Computed values

[HSE06] hexagonal zirconium selenide Zr2Se (P63/mmc): lowest ω_opt(Γ) (< 0 if imaginary) = 85.75 cm-1
[rVV10] rhombohedral SnSb2S2Te2 (R3m) (remark: without LO-TO splitting): ω_max(Γ) = 220 cm-1